| Formula | Symmetry | System | Functional | Result |
|---|---|---|---|---|
| V₂Fe(10-10) surface | P-3m1 | 14.0 Å thick | r²SCAN | average nearest-neighbour interatomic distance 2.400 Å; extent of the slab's atomic coordinates along the surface normal 12.87 Å; closest atom–atom distance 2.196 Å |
| Pd₂Au₂Bi | - | (100)-cut slab, about 14 Å thick, orientation given in the ordered crystal's axes, with silver in place of the outermost gold | PBEsol | average nearest-neighbour interatomic distance 2.725 Å; geometric thickness (center to center of the outermost atoms) 12.99 Å; first-neighbor distance from a substitutional site to the film's host atoms 2.707 Å |
| Ir₂PdGa₃(101) surface | P4/mmm | 11.2 Å thick | r²SCAN | average nearest-neighbour interatomic distance 2.544 Å; extent of the slab's atomic coordinates along the surface normal 10.00 Å; closest atom–atom distance 2.460 Å |
| SrRuFeGe₂(100) surface | I-4m2 | 4.1 Å thick | r²SCAN | average nearest-neighbour interatomic distance 2.582 Å; extent of the slab's atomic coordinates along the surface normal 2.599 Å; closest atom–atom distance 2.434 Å |
| Ru₃RhAl₄(100) surface | I4/mmm | 8.4 Å thick | r²SCAN | average nearest-neighbour interatomic distance 2.559 Å; extent of the slab's atomic coordinates along the surface normal 6.319 Å; closest atom–atom distance 2.547 Å |
| TiPdIn | P-62m | (10-10) surface, 4.4 Å film | PBEsol | average nearest-neighbour interatomic distance 2.664 Å; extent of the slab's atomic coordinates along the surface normal 3.267 Å; closest atom–atom distance 2.617 Å |
| Y₆SbTe₃S₂(010) surface | C2/m | 12.3 Å thick | r²SCAN | average nearest-neighbour interatomic distance 2.874 Å; extent of the slab's atomic coordinates along the surface normal 10.87 Å; closest atom–atom distance 2.748 Å |
| YNi₄Sn₆(100) surface | I-42m | 10.1 Å thick | r²SCAN | average nearest-neighbour interatomic distance 2.552 Å; extent of the slab's atomic coordinates along the surface normal 9.130 Å; closest atom–atom distance 2.394 Å |
| La4AuBr5 | C2/m | (010) surface, 4.1 Å film | r²SCAN | average nearest-neighbour interatomic distance 2.886 Å; extent of the slab's atomic coordinates along the surface normal 2.906 Å; closest atom–atom distance 2.770 Å |
| SnSi₃CGe₃(010) surface | Amm2 | 20.6 Å thick | PBEsol | average nearest-neighbour interatomic distance 2.225 Å; extent of the slab's atomic coordinates along the surface normal 21.01 Å; closest atom–atom distance 1.906 Å |
| Cu₃Sn | - | (0001)-cut slab, approximately 8 Å thick, with Al on the outermost Sn sites | PBEsol | average nearest-neighbour interatomic distance 2.575 Å; geometric thickness (center to center of the outermost atoms) 6.264 Å; first-neighbor distance from a substitutional site to the film's host atoms 2.641 Å |
| Ta₃WMo₈(001) surface | Immm | 14.3 Å thick | r²SCAN | average nearest-neighbour interatomic distance 2.662 Å; extent of the slab's atomic coordinates along the surface normal 12.80 Å; closest atom–atom distance 2.439 Å |
| YCuBi₂(101) surface | P4/nmm | 8.1 Å thick | r²SCAN | average nearest-neighbour interatomic distance 2.809 Å; extent of the slab's atomic coordinates along the surface normal 7.018 Å; closest atom–atom distance 2.589 Å |
| Ir₄InSe₈(001) surface | F-43m | 5.3 Å thick | r²SCAN | average nearest-neighbour interatomic distance 2.448 Å; extent of the slab's atomic coordinates along the surface normal 3.215 Å; closest atom–atom distance 2.389 Å |
| FePt₃(100) surface | I4/mmm | 7.7 Å thick | r²SCAN | average nearest-neighbour interatomic distance 2.644 Å; extent of the slab's atomic coordinates along the surface normal 5.864 Å; closest atom–atom distance 2.620 Å |
| MgGeO3 | P21/m | sheet, 2 layers | HSE06+D3 | average nearest-neighbour interatomic distance 1.787 Å; geometric thickness (center to center of the outermost atoms) 13.75 Å; average layer spacing d_avg 7.486 Å |